Task: estimate the CCSD(T)//ωB97X-D3(BJ) result for the gas-phase dissociative ionization e⁻ + InMeCl2 → InCl2⁺ + CH3 + 2 e⁻ (remark: not checked against measurements).
Answer: thermochemical threshold energy at 0 K 10.82 eV

Q: What does rev-vdW-DF2 give for the reaction Mo(PhEt)2* + O* → Mo(cyclo[C(CHCH3)CHCHCHCHCH])(PhEt)* + OH* on Mo(111) (PhEt: ethylbenzene) (remark: this method missed its lab check; a lower minimum lies just before the saddle)?
A: The activation barrier from the separately adsorbed reactants is 0.16 eV.

Q: What does r2SCAN+rVV10 give for the etch step (*Ge)2(*GeF)SiF + F(g) → (*Ge)2SiF2 + *GeF• (F• breaking the Si-Ge dimer bond, from the Si side) on F-terminated Si₀.₅Ge₀.₅(100)-(2×1) surface with one F per dimer atom (initial bond lengths at one Si site: Si–F 1.59 Å, Si–Ge 2.38, 2.39, 2.46 Å, cell area 1.22 nm²) (remark: one random arrangement of the alloy)?
A: The length of the new Si-F bond in the product is 1.59 Å.

Task: estimate the r2SCAN + Landauer transport result for Cu substituting for Al at the Σ3 (111)[1-10] symmetric tilt grain boundary in CsCl-type NiAl (3.52 solute atoms per nm²) (remark: this method missed its lab check on pure metals' clean boundaries; the solute hardly binds there; the solute's site lies off the boundary plane; may not be converged).
Answer: specific resistance added to the clean boundary's 0.196 fΩ m², specific resistance 0.896 fΩ m², mean electron reflection probability 49.2 % and Landauer conductance per area 0.5493 ×10¹⁵ S/m²

Task: estimate the LAK on r2SCAN geometries result for 3C-SiC (F-43m) with B on 6.25% of the Si sites (3.0×10²¹ cm⁻³) (periodic array of neutral dopants, at the undoped r2SCAN lattice, no spin-orbit coupling) (remark: not checked against measurements).
Answer: shift of the valence band edge on doping (aligned at the host's cores) 0.258 eV, spectral weight kept by the valence band edge 97 %, share of the valence band edge on B 2.4 %, shift of the conduction band edge on doping (aligned at the host's cores) 0.253 eV, spectral weight kept by the conduction band edge 99 % and share of the conduction band edge on B 1.0 %

Q: What does ωB97M(2)//PBE0-D3(BJ) give for the gas-phase reaction WOF → WF + O (remark: not checked against measurements)?
A: The reaction enthalpy at 298 K is 765.3 kJ/mol.

Task: estimate the DFT (r2SCAN) result for interstitial H near the interface of SiO2 on Si(111) (9.0 Å into the Si from interface 2, bonded to 2 Si at charge +1, bonded to 1 Si at charge -1) (remark: one site in one model; shallow levels aren't counted).
Answer: stable charge with the Fermi level at the VBM of Si 1 e and stable charge with the Fermi level at the CBM of Si -1 e

Q: What does r2SCAN + SOC + Boltzmann transport with a constant mean free path give for Chevrel phase CaMo₆S₈ (at the r2SCAN equilibrium geometry) (remark: not checked against measurements)?
A: The transverse orbital magnetoresistance Δρ/ρ (averaged over three axes, with field times mean free path at 100 T nm) is 1.3 %, the transverse orbital magnetoresistance Δρ/ρ (averaged over three axes, with field times mean free path at 1000 T nm) is 45 %, the longitudinal orbital magnetoresistance Δρ/ρ (averaged over three axes, with field times mean free path at 100 T nm) is 0.70 % and the longitudinal orbital magnetoresistance Δρ/ρ (averaged over three axes, with field times mean free path at 1000 T nm) is 23 %.

Q: What does DFT (r2SCAN) give for a Ga atom (bonded to 6 O; 3.57 Å from the defect) at interstitial H (charge -1; as H on metal; nearest metals Ga at 1.6 Å, Ga at 2.0 Å, Ga at 2.7 Å, Ga at 2.8 Å and Ga at 3.2 Å) in Ga₂O₃ in the amorphous phase (remark: such values missed their lab check; a learned potential made the glass; usually not the lowest form at this charge)?
A: The quadrupole coupling C_Q of ⁷¹Ga is -13.5 MHz and the field-gradient asymmetry η is 0.49.

Q: What does LAK on r2SCAN geometries give for an O atom (neighbours In at 2.13 Å (which has 4 O), In at 2.21 Å (4 O), In at 2.28 Å (5 O), In at 2.29 Å (6 O); 3.08 Å from the defect) at an O vacancy (charge +1; the missing O was bonded to 4 In; nearest metals In at 2.2 Å, In at 2.3 Å, In at 2.5 Å, In at 2.5 Å and Ga at 3.5 Å) in amorphous InGaZnO4 of low density (5.53 g/cm³) (remark: not checked against measurements; a learned potential made the glass; this form is never the stable one in HSE06)?
A: The isotropic ¹⁷O hyperfine coupling is -97.0 MHz, the principal ¹⁷O hyperfine value (smallest in size) is -81.0 MHz, the principal ¹⁷O hyperfine value (middle in size) is -81.0 MHz and the principal ¹⁷O hyperfine value (largest in size) is -130 MHz.

Task: estimate the RPBE//rev-vdW-DF2 result for the splitting of AlH(CH₃)* into AlH* and CH₃* on the RuAl(100) surface with aluminum as the outermost layer.
Answer: activation barrier from the adsorbed reactant 0.57 eV

Q: What does r2SCAN+rVV10 give for pseudomorphic Mo on Mg(0001) (2 monolayers)?
A: The work function is 3.72 eV, the shortest distance from the first layer to substrate Mg is 3.05 Å, the magnitude of the top layer's Hirshfeld spin moment per atom is 0.00 μB and the top layer's d-band centre relative to the Fermi level is -0.08 eV.